First-principles data

Compound	Space group	Functional	Remark	Enthalpy of mixing ΔH_mix from the Fm-3m end members MgSe and MgTe [meV atom⁻¹]
Mg4Te3Se	Pm-3m	r2SCAN-L	doubtful: the cell and its end members may not have kept one structure	39.62
Mg4Se3Te	Pm-3m, #221	LDA	-	43.87
Mg2SeTe	P4/mmm, #123	LDA	doubtful: it includes the strain energy of another functional's geometry	54.53